Calculated properties

We ran RPBE on IrAl (CsCl prototype), Σ3 (112)[1-10] symmetric tilt grain boundary, Al on Ir site (one antisite per 0.88 nm² of boundary area) (remark: not checked against measurements) and found that its ΔE_seg for the lowest-energy segregation site, bulk IrAl substitutional reference (negative = attractive) is -1.04 eV.